Computed values

When RbCuCrTe<sub>2</sub>Se (P2<sub>1</sub>/m) is calculated with r2SCAN+rVV10, the magnitude of m<sub>s</sub>(Cr) with SOC is 2.94 Bohr magnetons, the magnitude of m<sub>s</sub>(Te) with SOC is 0.15 Bohr magnetons and the net μ<sub>spin</sub> (SOC) is 2.48 μB per formula unit.
We ran r2SCAN+U on RaNi<sub>2</sub>F<sub>6</sub> (P-31m) and found that its magnitude of m<sub>s</sub>(Ni) with SOC is 1.75 Bohr magnetons.
We ran r2SCAN+U on CuFeIrO6 (P-31c) and found that its magnitude of m<sub>s</sub>(Cu) with SOC is 0.67 Bohr magnetons, its magnitude of m<sub>s</sub>(Fe) with SOC is 3.76 Bohr magnetons, its magnitude of m<sub>s</sub>(Ir) with SOC is 0.62 Bohr magnetons, its magnitude of m<sub>s</sub>(O) with SOC is 0.14 Bohr magnetons and its net μ<sub>spin</sub> (SOC) is 5.24 μB per formula unit.
We ran r²SCAN on LaCeTh<sub>2</sub>N<sub>4</sub> (P2/m) and found that its magnitude of m<sub>s</sub>(Ce) with SOC is 0.80 Bohr magnetons.
We ran r2SCAN+U on YNiPuO<sub>6</sub> (P-31c) and found that its magnitude of m<sub>s</sub>(Ni) with SOC is 1.67 Bohr magnetons and its magnitude of m<sub>s</sub>(Pu) with SOC is 1.07 Bohr magnetons.
When Rb<sub>2</sub>USi<sub>3</sub>O<sub>9</sub> (P6<sub>3</sub>/m) is calculated with r2SCAN+U, the magnitude of m<sub>s</sub>(U) with SOC is 1.60 Bohr magnetons.
When Y<sub>2</sub>FeIrAl<sub>4</sub> (Amm2) is calculated with r²SCAN, the magnitude of m<sub>s</sub>(Fe) with SOC is 2.29 Bohr magnetons.
When LiBaPaTe<sub>3</sub> (P2<sub>1</sub>/m) is calculated with r2SCAN+rVV10, the magnitude of m<sub>s</sub>(Pa) with SOC is 1.32 Bohr magnetons and the net μ<sub>spin</sub> (SOC) is 1.88 μB per formula unit.
We ran r²SCAN on Ti2AuGa (Cmmm) and found that its magnitude of m<sub>s</sub>(Ti) with SOC is 0.70 Bohr magnetons.
When BaNpNbO<sub>6</sub> (P-31c) is calculated with r²SCAN, the magnitude of m<sub>s</sub>(Np) with SOC is 1.67 Bohr magnetons and the net μ<sub>spin</sub> (SOC) is 1.85 μB per formula unit.
When Ni<sub>5</sub>Ir (P-62m) is calculated with r²SCAN, the magnitude of m<sub>s</sub>(Ir) with SOC is 0.79 Bohr magnetons and the net μ<sub>spin</sub> (SOC) is 4.49 μB per formula unit.
We ran r²SCAN on LiSr<sub>3</sub>Os<sub>2</sub>O<sub>9</sub> (P-3m1) and found that its magnitude of m<sub>s</sub>(Os) with SOC is 0.83 Bohr magnetons.
We ran r2SCAN+U on Li2CaUCl8 (P-1) and found that its magnitude of m<sub>s</sub>(U) with SOC is 1.76 Bohr magnetons and its net μ<sub>spin</sub> (SOC) is 1.89 μB per formula unit.
We ran r²SCAN on Ag<sub>2</sub>UO<sub>2</sub>(PO<sub>4</sub>)<sub>2</sub> (C2/m) and found that its magnitude of m<sub>s</sub>(Ag) with SOC is 0.45 Bohr magnetons.
When YbPa3O8 (Pm-3m) is calculated with r²SCAN, the magnitude of m<sub>s</sub>(Yb) with SOC is 0.28 Bohr magnetons, the magnitude of m<sub>s</sub>(Pa) with SOC is 0.04 Bohr magnetons and the net μ<sub>spin</sub> (SOC) is 0.14 μB per formula unit.
When TiV5W2 (I4/mmm) is calculated with r²SCAN, the magnitude of m<sub>s</sub>(Ti) with SOC is 0.60 Bohr magnetons and the net μ<sub>spin</sub> (SOC) is 2.74 μB per formula unit.
When Ti<sub>2</sub>PtIn (P4/mmm) is calculated with r²SCAN, the magnitude of m<sub>s</sub>(Ti) with SOC is 0.76 Bohr magnetons.
When YCm3(PO4)4 (Cm) is calculated with r²SCAN, the Cm spin moment magnitude (with SOC) is 6.28 Bohr magnetons and the net μ<sub>spin</sub> (SOC) is 6.84 μB per formula unit.
We ran r2SCAN+rVV10 on K<sub>3</sub>Ce<sub>3</sub>SnSe<sub>8</sub> (R-3m) and found that its magnitude of m<sub>s</sub>(Ce) with SOC is 0.84 Bohr magnetons and its net μ<sub>spin</sub> (SOC) is 2.41 μB per formula unit.
We ran r2SCAN+U on CeU<sub>2</sub>O<sub>6</sub> (P-3m1) and found that its magnitude of m<sub>s</sub>(Ce) with SOC is 0.60 Bohr magnetons, its magnitude of m<sub>s</sub>(U) with SOC is 1.37 Bohr magnetons and its net μ<sub>spin</sub> (SOC) is 3.79 μB per formula unit.
When NiPt (P2/m) is calculated with r²SCAN, the magnitude of m<sub>s</sub>(Ni) with SOC is 0.94 Bohr magnetons, the magnitude of m<sub>s</sub>(Pt) with SOC is 0.29 Bohr magnetons and the net μ<sub>spin</sub> (SOC) is 1.15 μB per formula unit.
We ran r2SCAN+U on PbV(PO4)2 (C2/m) and found that its magnitude of m<sub>s</sub>(V) with SOC is 0.80 Bohr magnetons.
When ULi7S6 (R3) is calculated with r²SCAN, the magnitude of m<sub>s</sub>(U) with SOC is 1.08 Bohr magnetons.
When Tl<sub>3</sub>MnSb<sub>2</sub>Te<sub>6</sub> (C2/m) is calculated with r2SCAN+rVV10, the magnitude of m<sub>s</sub>(Mn) with SOC is 4.32 Bohr magnetons and the net μ<sub>spin</sub> (SOC) is 4.28 μB per formula unit.
We ran r2SCAN+U on Sr<sub>3</sub>CrSbO<sub>7</sub> (I4mm) and found that its magnitude of m<sub>s</sub>(Cr) with SOC is 2.36 Bohr magnetons.
When Ba3CuSb2O9 (C2/m) is calculated with r²SCAN, the magnitude of m<sub>s</sub>(Cu) with SOC is 0.68 Bohr magnetons.
We ran r²SCAN on AmPt<sub>6</sub>B<sub>2</sub> (P6/mmm) and found that its magnitude of m<sub>s</sub>(Am) with SOC is 5.94 Bohr magnetons.
We ran r²SCAN on TaFeGe (P4/nmm) and found that its magnitude of m<sub>s</sub>(Fe) with SOC is 2.73 Bohr magnetons.
When YSc<sub>2</sub>Sb (Cmcm) is calculated with r2SCAN+rVV10, the magnitude of m<sub>s</sub>(Y) with SOC is 0.21 Bohr magnetons and the magnitude of m<sub>s</sub>(Sc) with SOC is 0.40 Bohr magnetons.
We ran r²SCAN on Pt2VNb (Cmmm) and found that its magnitude of m<sub>s</sub>(V) with SOC is 1.54 Bohr magnetons.
When Mn2CoPt5 (Pbam) is calculated with r²SCAN, the magnitude of m<sub>s</sub>(Mn) with SOC is 3.98 Bohr magnetons and the magnitude of m<sub>s</sub>(Co) with SOC is 2.16 Bohr magnetons.
We ran r2SCAN+U on Ag2AuNpCl8 (P-1) and found that its magnitude of m<sub>s</sub>(Au) with SOC is 0.41 Bohr magnetons and its magnitude of m<sub>s</sub>(Np) with SOC is 2.72 Bohr magnetons.